Crystal, Symmetry, Case, Theory, Remark, Result
bixbyite In2O3, Ia-3, "C on O's site, charge +2, C1 symmetry, local vibrational mode: the highest of 3, mainly a stretch of O-C", HSE06 at r2SCAN's lattice, "its lab check passed, but had no case like this", harmonic wavenumber 1498 cm-1
monoclinic (P21/c) ZrO2 with Sr on 3.12% of the cation sites and compensating vacancies on 1.56% of the O sites, -, "stress-free, one quasi-random Zr31SrO63 cell", r2SCAN+rVV10, -, density 5.771 g/cm³; effective polar phonon frequency 342 cm-1